With PBEsol on HSE06 geometries, we obtain for a Co_Ga center in wurtzite GaN [P6_3mc] (charge +1, spin 5/2, about C3v symmetry, nucleus: Ga with 4 N at 1.93 to 1.98 Å, 3.2 Å from the atom with the most spin, mean of 6 alike) (remark: the isotropic part lacks core polarization) a ⁶⁹Ga isotropic hyperfine coupling of 1.55 MHz and an axial hyperfine coupling constant b of ⁶⁹Ga (with A∥ = a + 2b) of 1.84 MHz.